First-principles data

reaction Cu(P(CH3)3)(Cp)* → Cu(cyclo[CCHCHCHCH])(P(CH3)3)* + H* on Al/Cu-terminated η2-CuAl(001) (axes b < c < a) / r2SCAN+rVV10//rev-vdW-DF2 (remark: this method puts whole depositions too far uphill) / Δ<sub>r</sub>E for separately adsorbed species: -0.40 eV
trimethylsilylated α-cristobalite SiO<sub>2</sub>(101) (2.4 OSiMe3/nm², 2.4 OH/nm²), one impact of a neutral 25 eV Ar atom, normal incidence, aimed 0.1 Å from the highest Si atom, on a line passing 0.87 Å from H 2.2 Å above the top and 1.28 Å from C 1.2 Å above the top, slab at 0 K, depth measured below the host's highest atom, negative above it / r2SCAN molecular dynamics (remark: the total energy wasn't well conserved; one trajectory, not a mean) / ΔE<sub>pot</sub> at 1.2 fs: 0.00 eV / ΔE<sub>pot</sub> at 7.1 fs: 0.07 eV / ΔE<sub>pot</sub> at 13 fs: 0.69 eV / ΔE<sub>pot</sub> at 19 fs: 2.72 eV / ΔE<sub>pot</sub> at 26 fs: 3.47 eV / ΔE<sub>pot</sub> at 33.1 fs: 6.21 eV
otherwise H-passivated 4H-SiC (11-20) surface, reaction SiCl3CH3(g) → SiCl2CH3* + Cl* (dissociative adsorption; SiCl2CH3 goes to the C atom and Cl to the Si atom) at two bonded surface atoms (bare Si and bare C), 1.07 nm² supercell / transition-state theory on r2SCAN+rVV10 (remark: this method missed its lab check on barriers) / log10 of the reaction rate per free site (s⁻¹) from the gas phase at 1 Torr and 1100 °C: 0.6 / log10 of the reaction rate per free site (s⁻¹) from the gas phase at 1 Torr and 1350 °C: 0.7 / log10 of the reaction rate per free site (s⁻¹) from the gas phase at 1 Torr and 1600 °C: 0.8 / log10 k for the surface reaction of the adsorbed reactant (k in s⁻¹, 1100 °C): 9.5 / log10 k for the surface reaction of the adsorbed reactant (k in s⁻¹, 1350 °C): 9.8 / log10 k for the surface reaction of the adsorbed reactant (k in s⁻¹, 1600 °C): 10.1
CuAl2 (I4/mcm), free-standing 0.99 nm thick (110) film, 9 atomic layers, both faces Al-terminated and cut 1.35 Å above the next Al layer, with 4.9 Cl atoms/nm² adsorbed in an ordered layer on the top face, 300 K, current along [1-1-1] / RPBE on rescaled r2SCAN geometries (remark: not checked against measurements) / ballistic conductance per unit width G/W: 7.22 G₀/nm / Sharvin conductance per unit area: 0.554 ×10¹⁵ S/m² / ballistic conductance per area normalized to the bulk value: 0.570 / bulk-normalized conductivity (CRTA, same τ as bulk): 0.375 / ballistic conductance normalized to the clean-film value in the same crystallographic direction: 0.574
SiMe2(NMe2)2 adsorbed on bare MgO(100), coverage 0.71 per nm², intact / rev-vdW-DF2//r2SCAN+rVV10 (remark: not checked against measurements) / adsorption energy, negative when adsorption is favourable: -0.72 eV
reaction 7 Ti5Si3(s) + SiH3N(CH3)2(g) → 11/2 Ti5Si4(s) + 9/2 TiH2(s) + 2 TiC(s) + TiN(s) / optB88-vdW//rev-vdW-DF2 (remark: not checked against measurements) / ΔE<sub>el</sub> for the reaction: -10.10 eV / ΔG at 200 °C with each gas at 1 bar: -8.92 eV / ΔG at 300 °C with each gas at 1 bar: -8.58 eV / ΔG at 400 °C with each gas at 1 bar: -8.24 eV
silicon (100) (clean p(2×2) buckled-dimer starting surface, added chlorine coverage 10.2 nm⁻²), one impact of a neutral 15 eV Ar atom, normal incidence, aim point 0.1 Å from the highest-lying Si, line–atom distances 1.85 Å (Cl, 1.0 Å above top) and 0.10 Å (Si, at top), 0 K slab, depth = distance below the highest host atom, negative when above / r2SCAN molecular dynamics (remark: one trajectory, not a mean) / projectile depth at 1.3 fs: -4.22 Å / projectile depth at 8.9 fs: -3.57 Å / projectile depth at 16.7 fs: -2.92 Å / projectile depth at 24.9 fs: -2.28 Å / projectile depth at 35.9 fs: -1.69 Å / projectile depth at 38.4 fs: -1.62 Å
amorphous oxide of Ga and Zn in the atomic ratio 2:1, Ga atom (with a share of the trapped electrons; neighbours O at 1.83, 1.86 and 1.91 Å; nearest metal Ga at 2.63 Å; 1.59 Å from the defect) at an O vacancy (charge 0; the missing O was bonded to 3 Ga; nearest metals Ga at 1.4 Å, Ga at 1.6 Å, Ga at 2.0 Å, Zn at 3.4 Å and Ga at 3.5 Å) / HSE06 on r2SCAN geometries (remark: such values missed their lab check; a learned potential made the glass) / gallium-71 quadrupolar coupling C_Q: 14.8 MHz / η (EFG): 0.35
cubic indium phosphide (F-43m, #216), substitutional scandium impurity at the indium site (ScIn), most favourable atomic arrangement for each defect charge / DD-r2SCAN / one third of the trace of the isotropic elastic dipole tensor, Tr(P)/3, in the 0 charge state (positive if the defect expands the lattice): 0.6 eV
α-Al2O3 (R-3c), Y on Al's site next to Zr on Al's site, charge 0, spin 1/2, about C3 symmetry, nucleus: O with 2 Al at 1.83 to 1.84 Å, 1 Zr at 2.16 Å and 1 Y at 2.28 Å, 2.16 Å from the atom with the most spin, mean of 3 alike / r2SCAN on HSE06 geometries (remark: in a test radical the isotropic part was over 25% off the all-electron value) / isotropic hyperfine interaction with the oxygen-17 nucleus: -8.39 MHz / anisotropic ¹⁷O hyperfine coupling constant b (A∥ = a + 2b): -4.14 MHz
reaction of H<sub>3</sub>PO<sub>4</sub> with Ge(OH)<sub>3</sub>–OSiH<sub>3</sub> (model compound for oxidized SiGe) that cleaves the Ge–O linkage in aqueous solution, no further explicit solvent waters, etchant at 1 M, associative pathway / LC-ωPBE-D3(BJ)/SMD//B3LYP-D4 (remark: this method missed its lab check; the change with temperature is unreliable) / decadic logarithm of the Eyring–Polanyi rate per bond in s⁻¹ at 80 °C with etchant at 1 mol dm⁻³: 4.5 / decadic logarithm of the Eyring–Polanyi rate per bond in s⁻¹ at 160 °C with etchant at 1 mol dm⁻³: 4.2
tetragonal (P42/nmc) ZrO2 with Sc on 12.5% of the cation sites and compensating vacancies on 3.12% of the O sites, clamped to the polar phase's (111) plane at +2% biaxial strain, in its own lowest orientation, one quasi-random Zr28Sc4O62 cell / DFT (LDA) (remark: the same calculation in r2SCAN+rVV10 missed its lab check; the tetragonal cell is distorted, and is tetragonal only on average) / ⟨ε^S⟩, static relative permittivity: 36.5 / strain-clamped static relative permittivity normal to the film, c axis at about 55° to the normal: 25.8 / smallest principal static relative permittivity, strain-clamped: 22.5 / second-largest principal static permittivity at constant strain: 31.5 / maximum principal static dielectric constant, strain-clamped: 55.5